Simulation summary

DFT (PBEsol) gives rhombohedral Al₄C₃ (space group R3̄m) (+1.12% shear strain between [0001] and [11-20]) (remark: doubtful) a mean electron mass of 0.35 m_e. r2SCAN meta-GGA predicts that Na₄ZnP₂ (space group R3̄m) has a mean electron mass of 0.24 m_e. r2SCAN meta-GGA predicts that CsO₂Cl (space group Cmcm) (-1.5% biaxial strain in the (100) plane) has a mean electron mass of 0.78 m_e. r²SCAN+D3(BJ) gives TiPt2S4Te2 (space group C2/m) (remark: doubtful: the gap is so narrow that the bands may be inverted) a mean electron mass of 1.26 m_e. HSE06 hybrid DFT gives HfSiO₄ (space group Cmmm) (+1.2% biaxial strain in the (010) plane) a mean electron mass of 0.51 m_e. HSE06 hybrid DFT gives Na₂PbF₂I₄ (space group I4/mmm) a mean electron mass of 0.34 m_e. r2SCAN meta-GGA predicts that PbHgSe₂ (space group Pnma) has a mean electron mass of 0.25 m_e. r2SCAN meta-GGA predicts that CaZnC2O6 (space group R-3) has a mean electron mass of 1.01 m_e.